Calculated properties

Calculations on the recoil ejection of SiH3 from the surface of Si(111), with one H on each top Si atom, then modified (added H: 6.9 per nm²) (kick along the outward normal to the group SiH3 as a whole, which has 1 Si-Si bond to the surface and whose Si lies 0.68 Å below the highest atom, 1.15 nm² cell at 0 K, one trajectory after a recoil of 3.853 eV) with r2SCAN molecular dynamics yield a kinetic energy of the SiH3 along the normal (at 12.41 fs) of 3.04 eV, a kinetic energy of the SiH3 along the normal (at 24.79 fs) of 2.06 eV, a kinetic energy of the SiH3 along the normal (at 40.15 fs) of 1.21 eV, a kinetic energy of the SiH3 along the normal (at 59.95 fs) of 0.65 eV and a kinetic energy of the SiH3 along the normal (at 88.55 fs) of 0.36 eV.